Computed values

sapphire (aluminum oxide), Al-site Ga, charge +1, spin 1/2, about C1 symmetry, nucleus: Al with 6 O at 1.83 to 2.03 Å, 2.03 Å from the atom with the most spin by HSE06 => ²⁷Al nuclear quadrupole coupling constant (NQCC) 3.73 MHz, asymmetry parameter of the electric-field-gradient (EFG) tensor 0.38, spin-up minus spin-down electron count in the atom's Voronoi cell -0.004 electrons, s contribution to the site's PAW-sphere spin magnetisation -0.001 electrons, PAW-sphere p spin population of the atom -0.002 electrons, Nd↑ − Nd↓ in the atom's PAW sphere -0.001 electrons
wurtzite AlN (P63mc), Ge on N's site, charge 0, spin 1/2, about C1 symmetry, nucleus: Al with 3 N at 1.85 to 1.88 Å and 1 Ge at 2.28 Å, 2.28 Å from the atom with the most spin by PBEsol on HSE06 geometries => ²⁷Al nuclear quadrupole coupling constant (NQCC) 6.52 MHz, spin-up minus spin-down electron count in the atom's Voronoi cell 0.110 electrons